First-principles data

## ZrNbRu2 (space group P4/mmm)
DFT-r2SCAN results
atomic volume: 16.5 Å³ per atom

## monoclinic Sr2PuRuO6 (space group P2_1/c, monoclinic)
DFT-r2SCAN results
Pu local moment: 3.45 μ_B
Ru local moment: -1.08 μ_B

## Zr3Mn4Ge4 (space group Immm)
DFT-r2SCAN results
volume scaling exponent of the magnetic moment: 1.12
hydrostatic bulk modulus: 110 GPa

## cubic double perovskite Rb2KBiF6
DFT-r2SCAN results
NN Bi–F separation: 2.25 Å
NN K–F separation: 2.50 Å
NN Rb–F separation: 3.36 Å

## tetragonal TiV5Mn4 (space group P4/mmm, tetragonal)
DFT-r2SCAN results
average interband ε₂ between 800 and 2500 nm: 33

## rhombohedral Rb4Pu3SnTe8 (space group R-3m, rhombohedral)
DFT-HSE06 results
calculated Eg: 0.00 eV

## orthorhombic LiBa2Ge3 (space group Fddd, orthorhombic)
DFT-HSE06 results
calculated direct band gap: 0.28 eV
calculated band-gap energy (incl. SOC): 0.24 eV
calculated direct band gap with SOC: 0.26 eV

## rhombohedral TlAl(BO3)2 (space group R-3, rhombohedral)
DFT-r2SCAN results
DOS effective mass md* of the conduction band: 0.86 m_0
conduction band effective density of states Nc at 300 K: 2e+19 cm^-3
energy of the next conduction band above the lowest one: 4.41 eV
effective mass of a hole (m*h): 2.9 m_0
hole DOS mass mdh: 8.9 m_0
valence band effective density of states Nv at 300 K: 6.7e+20 cm^-3